crystal  space group  case  experiment  method  remark  result
rhombohedral TlHF2  No. 166  -  -  PBEsol  -  hole mass (harmonic mean over directions) 3.142 m_e; shear modulus (Hill average) 3.28 GPa; Young's modulus (Hill average) 9.41 GPa; elastic constant C11 28.28 GPa; elastic constant C12 19.86 GPa
monoclinic Ge7Se6Te  No. 12  -  -  GAM  -  energy of formation -0.06 eV per atom
rhombohedral Ni2AgAsO6  No. 146  ↑↓↑↓ spin stacking of (10-11) planes  -  r2SCAN  -  density 6.394 g/cm³; mean distance to the nearest neighbour 1.897 Å
monoclinic mercury thallium lead bromide HgTl2PbBr4  No. 12  -1% isotropic strain within the (100) plane  -  DD-PBE0  -  calculated band gap 2.63 eV
monoclinic lutetium scandium germanide Lu3ScGe4  No. 8  -  -  r2SCAN  -  shortest distance from Ge to its first shell of neighbours 2.642 Å; longest distance from Ge to its first shell of neighbours 3.150 Å
tetragonal strontium hafnium oxide Sr4Hf3O10  No. 139  -  -  r2SCAN  -  lattice constant a 4.099 Å; lattice constant c 29.10 Å; density 7.104 g/cm³; mean distance to the nearest neighbour 2.192 Å; shortest distance from Hf to its first shell of neighbours 2.050 Å; longest distance from Hf to its first shell of neighbours 2.078 Å
monoclinic Al5Ga3PAs7  No. 6  keeping the In3Al5PAs7 lattice  -  HSE06  -  onset of strong absorption (10 per μm) 2.665 eV; reflectance at 589 nm 30.66 %; refractive index at 589 nm 3.474; extinction coefficient at 589 nm 0.148; refractive index at 193 nm 1.587; extinction coefficient at 193 nm 2.820
monoclinic Ta2Ag2Se5S  No. 8  uniaxially strained by +2% along [010], zero transverse strain  -  PET-OMAD-S (machine-learned potential)  -  energy relative to the unstrained cell 3.386 meV/atom; uniaxial stress, positive in tension 2.605 GPa
rhombohedral VS2H  No. 160  +2% axial strain in the [1-100] direction  -  r2SCAN  doubtful  mean electron mass 1.03 electron masses
trigonal lead cadmium tin sulfide PbCdSnS3  No. 156  -  -  N12-SX  -  calculated band gap 0.92 eV
Li4Sc3InTe8  C2/m  -  -  SCAN  doubtful: it includes the strain energy of another functional's geometry  energy of formation -1.12 eV per atom
cubic C4H12Br4FeP  No. 216  -  -  rVV10  -  volume 14.8 Å³ per atom
trigonal lithium hexafluorohafnate  No. 162  pressure: 3 GPa  -  r2SCAN  without LO-TO splitting  top optical phonon 606 cm⁻¹
rhombohedral AgTePSe  No. 160  -  -  HSEsol  -  calculated smallest direct gap 0.325 eV
orthorhombic Ba3Ge2Si2  No. 71  +0.75% isotropic strain within the (001) plane  -  r2SCAN  -  longest distance from Ge to its first shell of neighbours 2.505 Å; strain normal to the (001) plane -0.361 %
monoclinic BiAsSe3  No. 11  -  -  GW (G0W0 from r2SCAN)  -  calculated band gap 0.89 eV
ZnSiO3  Pmma  -  ZnSiO3 (phase not stated): formation enthalpy -1262 kJ/mol  r2SCAN+rVV10  -  energy of formation -2.44 eV per atom
orthorhombic Ca2MgRu2 intermetallic  No. 71  -  -  BEEF-vdW  -  density of states within about 0.2 eV of the Fermi level 0.387 states/eV per atom
monoclinic C6H4Br2O2S  No. 7  -1% isotropic strain within the (001) plane  -  r2SCAN+D3(BJ)  -  longest distance from S to its first shell of neighbours 1.725 Å; strain normal to the (001) plane 0.473 %
triclinic C18H16N2O4  No. 2  pressure: 4.5 GPa  -  r2SCAN+D3(BJ)  -  lowest optical phonon at the zone centre (negative if imaginary) 79.71 cm⁻¹
Mo5Ni  C2/m  -  -  PBEsol  -  energy of formation 0.24 eV per atom
monoclinic Mo2Ta4ZrHfC6  No. 6  -  -  HSE12s  -  density of states within about 0.4 eV of the Fermi level 0.181 states/eV per atom
Sn2SiGe2  R3m  -2.4% biaxial strain in the (0001) plane  -  r2SCAN  -  volume 26.0 Å³ per atom
tetragonal SiGeS4  No. 82  -  -  r2SCAN  -  calculated band gap 2.80 eV